Calculated properties

r²SCAN run on intermetallic La₈PdCu₂ in C2/m, #12 finished: reflectance (450 nm) = 58 %, reflectance (550 nm) = 68 %, reflectance (633 nm) = 67 %, reflectance (650 nm) = 67 %
r²SCAN run on intermetallic CaMg₆Zn₂ in P4/mmm, #123 finished: reflectance (450 nm) = 84 %, reflectance (550 nm) = 83 %, reflectance (633 nm) = 80 %, reflectance (650 nm) = 80 %